Task: estimate the HSE06-D3(BJ)//r2SCAN+rVV10 with a ωB97M-V cluster correction result for the reaction O-WCl4* + GeH4 → O-WHCl3* + GeH3Cl (ligand swap with a co-reactant; following O-H* + WCl5 → O-WCl4* + HCl; the grafted W is bonded to one O and one OH of the surface) on α-cristobalite SiO2(101) with 4.9 single silanols per nm² (1.63 nm² cell) (remark: not checked against measurements).
Answer: adsorption energy of the reactant before it reacts (negative values mean binding) -0.31 eV, energy of the separated products relative to the separated reactants 0.28 eV, energy of the adsorbed products relative to the separated reactants, before desorption -0.10 eV and ΔE_des of the gaseous product 0.38 eV

Q: What does r2SCAN+rVV10 give for the etch step (*Si)(*SiH)SiF2 + HF(g) → (*SiH)SiF3 + *SiH (HF breaking the Si-Si back bond; once the site has reacted with 1 HF) on Si(110) with a single hydrogen atom chemisorbed on each first-layer silicon atom (1.25 nm² surface cell) (remark: not checked against measurements)?
A: The ΔE_ads prior to reaction (< 0 when bound) is -0.30 eV and the E_rxn (product minus isolated reactants) is -1.98 eV.